{"compound": "MgIn11", "space_group": "P4/mmm", "method": "DFT (r2SCAN)", "absorption cross section per particle volume (C_abs/V) for a small sphere immersed in water, 400 to 700 nm [μm²/μm³]": 3.4, "absorption cross section per particle volume (C_abs/V) for a small sphere immersed in water, 700 to 1350 nm [μm²/μm³]": 0.96}
{"compound": "Sc4Ga5Si2", "space_group": "P2/m", "method": "DFT (r2SCAN)", "absorption cross section per particle volume (C_abs/V) for a small sphere immersed in water, 400 to 700 nm [μm²/μm³]": 13, "absorption cross section per particle volume (C_abs/V) for a small sphere immersed in water, 700 to 1350 nm [μm²/μm³]": 5.8}
{"compound": "CsCl-type RuSi", "space_group": "Pm-3m", "method": "DFT (r2SCAN)", "absorption cross section per particle volume (C_abs/V) for a small sphere immersed in water, 400 to 700 nm [μm²/μm³]": 10, "absorption cross section per particle volume (C_abs/V) for a small sphere immersed in water, 700 to 1350 nm [μm²/μm³]": 10}
{"compound": "Sr2MnPtO6", "space_group": "I4/m", "method": "r²SCAN+U", "absorption cross section per particle volume (C_abs/V) for a small sphere immersed in water, 400 to 700 nm [μm²/μm³]": 16, "absorption cross section per particle volume (C_abs/V) for a small sphere immersed in water, 700 to 1350 nm [μm²/μm³]": 13}
{"compound": "Y3Sc", "space_group": "Imm2", "method": "DFT (r2SCAN)", "absorption cross section per particle volume (C_abs/V) for a small sphere immersed in water, 400 to 700 nm [μm²/μm³]": 18, "absorption cross section per particle volume (C_abs/V) for a small sphere immersed in water, 700 to 1350 nm [μm²/μm³]": 5.9}
{"compound": "Ca2IrPt3Ge4", "space_group": "P-4m2", "method": "DFT (r2SCAN)", "absorption cross section per particle volume (C_abs/V) for a small sphere immersed in water, 400 to 700 nm [μm²/μm³]": 25, "absorption cross section per particle volume (C_abs/V) for a small sphere immersed in water, 700 to 1350 nm [μm²/μm³]": 5.1}
{"compound": "CaRuIr2Ga4", "space_group": "R-3m", "method": "DFT (r2SCAN)", "absorption cross section per particle volume (C_abs/V) for a small sphere immersed in water, 400 to 700 nm [μm²/μm³]": 15, "absorption cross section per particle volume (C_abs/V) for a small sphere immersed in water, 700 to 1350 nm [μm²/μm³]": 4.7}
{"compound": "AuIn4S3", "space_group": "Pmmn", "method": "r²SCAN+rVV10", "absorption cross section per particle volume (C_abs/V) for a small sphere immersed in water, 400 to 700 nm [μm²/μm³]": 16, "absorption cross section per particle volume (C_abs/V) for a small sphere immersed in water, 700 to 1350 nm [μm²/μm³]": 9.3}
{"compound": "CaIrPtGa2", "space_group": "P4/nmm", "method": "DFT (r2SCAN)", "absorption cross section per particle volume (C_abs/V) for a small sphere immersed in water, 400 to 700 nm [μm²/μm³]": 20, "absorption cross section per particle volume (C_abs/V) for a small sphere immersed in water, 700 to 1350 nm [μm²/μm³]": 4.4}
{"compound": "Ba2PdCu", "space_group": "P2_1/m", "method": "DFT (r2SCAN)", "absorption cross section per particle volume (C_abs/V) for a small sphere immersed in water, 400 to 700 nm [μm²/μm³]": 22, "absorption cross section per particle volume (C_abs/V) for a small sphere immersed in water, 700 to 1350 nm [μm²/μm³]": 8.5}
{"compound": "TaRuPt2", "space_group": "P4/mmm", "method": "DFT (r2SCAN)", "absorption cross section per particle volume (C_abs/V) for a small sphere immersed in water, 400 to 700 nm [μm²/μm³]": 7.4, "absorption cross section per particle volume (C_abs/V) for a small sphere immersed in water, 700 to 1350 nm [μm²/μm³]": 3.1}
{"compound": "La4GaTe2Se", "space_group": "P2/m", "method": "r²SCAN+rVV10", "absorption cross section per particle volume (C_abs/V) for a small sphere immersed in water, 400 to 700 nm [μm²/μm³]": 19, "absorption cross section per particle volume (C_abs/V) for a small sphere immersed in water, 700 to 1350 nm [μm²/μm³]": 12}
{"compound": "Mg2Pt5In", "space_group": "Pbam", "method": "DFT (r2SCAN)", "absorption cross section per particle volume (C_abs/V) for a small sphere immersed in water, 400 to 700 nm [μm²/μm³]": 14, "absorption cross section per particle volume (C_abs/V) for a small sphere immersed in water, 700 to 1350 nm [μm²/μm³]": 3.2}
{"compound": "CeAg3Br2Cl6", "space_group": "C2/m", "method": "r²SCAN+rVV10", "absorption cross section per particle volume (C_abs/V) for a small sphere immersed in water, 400 to 700 nm [μm²/μm³]": 8.5, "absorption cross section per particle volume (C_abs/V) for a small sphere immersed in water, 700 to 1350 nm [μm²/μm³]": 11}
{"compound": "Sc2Mg3AgAu2", "space_group": "P-4m2", "method": "DFT (r2SCAN)", "absorption cross section per particle volume (C_abs/V) for a small sphere immersed in water, 400 to 700 nm [μm²/μm³]": 24, "absorption cross section per particle volume (C_abs/V) for a small sphere immersed in water, 700 to 1350 nm [μm²/μm³]": 6.3}
{"compound": "LaYCo4P4", "space_group": "P4/mmm", "method": "DFT (r2SCAN)", "absorption cross section per particle volume (C_abs/V) for a small sphere immersed in water, 400 to 700 nm [μm²/μm³]": 18, "absorption cross section per particle volume (C_abs/V) for a small sphere immersed in water, 700 to 1350 nm [μm²/μm³]": 7.7}